Calculated properties

compound	symmetry	theory	mixing energy relative to InAlP2 and GaAlP2 in the I-42d structure [meV/atom]
InGaAl2P4	I-4	B1WC	7.055